{"formula": "EuY4S5", "sg": "R-3m", "xc": "r2SCAN", "volume [Å³/atom]": 22}
{"formula": "Rb2Ta(IO3)6", "sg": "R-3", "xc": "r2SCAN", "volume [Å³/atom]": 16}